Calculated properties

monoclinic Sc3InAlGaN6 (space group Cm, no. 8) by PBEsol => volume 10.6 Å³/atom